First-principles data

| compound | symmetry | functional | result |
|---|---|---|---|
| Mg3Al5 | P63/mmc | r2SCAN | volumetric mass density 2.20 g/cm^3 |
| GaHf$_5$S$_8$ | No. 12 | r2SCAN | mean atomic volume 21.2 Å³/atom |